GaInSSe, freestanding sheet, in-plane ε_xx = ε_yy = -1.5% by DFT (PBE) (remark: without LO-TO splitting) → highest phonon wavenumber at q = 0 (without LO–TO splitting) 315 cm⁻¹
ZnBeSe2 in R3m, rhombohedral by DFT (PBEsol) → V/N 19.6 Å³/atom